DFT results

SrAg₂Te₂ (I4/mmm)
functional: DFT-LDA
lowest optical-branch frequency at the BZ center (negative for an imaginary mode): 68.86 cm-1

Ca₅Au₂ (C2/c), (001) surface, 7.6 Å film
functional: TASK
density of states N(E) averaged over approximately E_F ± 0.2 eV: 0.606 states/eV per atom

Cs4AlGa3H8 (Cm)
functional: DFT (r2SCAN)
remark: doubtful
average nearest-neighbor distance: 1.980 Å
average bond length from Ga to its 2 closest atoms: 1.649 Å

MgZn₇SeTe₇ (Pmm2)
functional: DFT (PBEsol)
bulk modulus B_0: 50 GPa

NbW3Mo6 (P21/m)
functional: PET-OMAD-S (machine-learned potential)
formation energy from the elements: -0.03 eV atom⁻¹

Mn₂CoSb (F4̄3m), Mn(Sb) (q = 0), 32-atom cell
functional: DFT (PBEsol)
remark: doubtful
density of states N(E) averaged over approximately E_F ± 0.4 eV: 0.783 states/eV per atom
DOS spin polarization near E_F: 54.42 %
total spin moment m_s of the cell: 34 Bohr magnetons
largest atomic spin magnetic moment: 3.325 Bohr magnetons

CuSnSb₂ (I4̄2d), V(Cu) (q = 0), 32-atom cell
functional: EV93
density of states N(E) averaged over approximately E_F ± 0.4 eV: 0.501 states/eV per atom

HfVSe₃Te (Pm)
functional: r²SCAN+D3(BJ)
formation energy from the elements: -1.04 eV atom⁻¹

PdNi₂Ge₄ (R3̄m), V(Ge) (q = 0) (6-fold site), 28-atom cell, from the pure elements
functional: N12
remark: doubtful: it includes the strain energy of another functional's geometry
energy of formation: 2.10 eV

Ga₅Al₂As₆Sb (Cm), Sb(As) (q = 0) (site 6 of 6), 42-atom cell, from the pure elements
functional: MACE-MPA-0 (machine-learned potential)
energy of formation: 0.52 eV

Fe₅Co₃Pt₈ (Pm), V(Pt) (q = 0) (site 6 of 8), 32-atom cell, from the pure elements
functional: DFT (r2SCAN)
energy of formation: 2.38 eV

MgZn2O3 (P-3m1)
functional: rigid-ion Morse (force field)
average volume per atom: 9.2 Å3/atom

Mg6RhAg (I4/mmm), (100) surface, 9.1 Å film
functional: r²SCAN+SOC
density of states N(E) averaged over approximately E_F ± 0.2 eV: 0.441 states/eV per atom

Ti2RuNiSb2 (I-42d), (110) surface, 6.3 Å film
functional: HISS
calculated direct gap E_g,dir: 0.698 eV

ordered Ga₀.₃₇₅Al₀.₆₂₅P (R3m), Al(P) (q = 0) (site 7 of 8), 48-atom cell, from the pure elements
functional: MACE-MPA-0 (machine-learned potential)
energy of formation: 2.78 eV

ordered Cd₀.₄Hg₀.₆Te (Imm2), (100) surface, 9.2 Å film
functional: DFT (r2SCAN)
calculated direct gap E_g,dir: 1.209 eV

Sc₅SiS₅ (C2/m), (100) surface, 16.5 Å film
functional: DFT (r2SCAN)
E_vac − E_F: 3.65 eV

ordered Ga₀.₃₇₅Al₀.₆₂₅As (Pm), Cd(Al) (site 2 of 5), 1 in 10
functional: hybrid DFT (HSE06)
calculated maximum gap around the Fermi energy: 1.670 eV
calculated highest occupied to lowest unoccupied eigenvalue gap: 0.000 eV

MnCo (P-3m1), (10-10) surface, 4.2 Å film
functional: DFT (PBEsol)
remark: doubtful
E_vac − E_F: 4.73 eV

Mo2STe3 (C2/m)
functional: hybrid DFT (HSE06)
calculated E_gap: 0.95 eV

SrPuO4 (R-3m), Ta substituting for Pu, 1 in 4
functional: hybrid DFT (HSE06)
total spin moment m_s of the cell: 5 Bohr magnetons
largest atomic spin magnetic moment: 2.579 Bohr magnetons

Y₃Cu₂Zn₄, (001) slab, about 8 Å thick (on the ordered crystal's own axes), with Sc for the outermost Y
functional: DFT (r2SCAN)
E_vac − E_F: 3.77 eV

CoPtCu₂ (I4̄m2), (100) surface, 5.5 Å film
functional: DFT-LDA
magnetization M: 0.54 μ_B/atom

orthorhombic Ti₃Sn, (010) surface, 15.6 Å film
functional: hybrid DFT (HSE06)
remark: doubtful: it includes the strain energy of another functional's geometry
surface energy per unit area: 1.76 J/m2